DFT results

Crystal  Symmetry  Method  Remark  Excess enthalpy over a mechanical mixture of P63mc ZnTe and P63mc CdTe [meV atom⁻¹]
orthorhombic ZnCd2Te3  Cmc2_1  hybrid DFT (HSE06)  doubtful: it includes the strain energy of another functional's geometry  3.373
trigonal Zn5CdTe6  P31m  HISS+SOC  doubtful: it includes the strain energy of another functional's geometry  4.586